Computed values

Fe, (001) film, about 8 Å thick, with Ni for the outermost Fe | DFT-PBEsol (remark: doubtful: the cells may be in different spin or electronic states, so their differences needn't come from the stated change) | work function Φ 4.72 eV
In2GaAs3 (P3m1), neutral Ga-on-In antisite (site 2 of 2), 24-atom cell | DFT-HSE06 | calculated max. energy gap near EF 0.410 eV | calculated E_gap (HOMO-LUMO) 0.410 eV
Au2K10AsP3 (No. 156) | PET-OMAD-S (machine-learned potential) | heat of formation -0.39 eV atom⁻¹
NbTa5C3N3 (No. 44), neutral N vacancy (next to 5 Ta), 36-atom supercell, elemental reference states | DFT-PBEsol | defect formation enthalpy ΔHf 2.85 eV
ReNaO4 (001) (No. 88), 8.7 Å thick | HSE06@PBE | IP 9.25 eV
MgSiO3 (001) (No. 12), 5.5 Å thick | DFT (LDA) | electron affinity χ 3.93 eV
3R-MoSe2 (R3m), sheet, 5 layers | optB88-vdW | energy of cleavage 0.43 J m-2
LiNa5C6 (010) (No. 44), 12.1 Å thick | HSE06@PBE | electron affinity χ 0.96 eV
tetragonal VLaO4 (No. 141), Sn substituting for vanadium, 1 of 6 replaced | r²SCAN+rVV10 (remark: doubtful: it includes the strain energy of another functional's geometry) | ΔE_sub 6.81 eV
C (Fd-3m), (111) surface, 4.1 Å film, hydrogen-capped | DFT (LDA) | IP 4.32 eV
Rb2O6IBr (No. 160), neutral I self-interstitial, supercell size: 30 atoms | DFT (LDA) (remark: doubtful) | cell spin magnetic moment 0.500 μ_B | largest local magnetic moment (spin contribution) 0.125 μ_B
Ge4SnSiN8 (R3m) | DFT (LDA) | heat of formation -0.42 eV atom⁻¹
AlF3 (No. 221), neutral H in an interstitial position, supercell size: 32 atoms | DFT-PBEsol | calculated max. energy gap near EF 4.072 eV | calculated E_gap (HOMO-LUMO) 4.072 eV [measured: undoped AlF3 (R-3c): band gap = 11.0 eV (approximate value)]
Ni2Hf2SiGe (No. 115) | DFT-PBE | density 9.685 g/cm^3 | mean nearest-neighbour distance 2.514 angstrom | mean bond length at the Si site for 4-fold coordination 2.502 angstrom | mean bond length at the Ge site for 4-fold coordination 2.540 angstrom
spinel Rh2MgO4 | optB88-vdW (remark: doubtful: it includes the strain energy of another functional's geometry) | heat of formation -1.59 eV atom⁻¹
Be2GeSiAs4 (No. 82) | DFT-PBE | calculated max. energy gap near EF 0.620 eV | calculated E_gap (HOMO-LUMO) 0.620 eV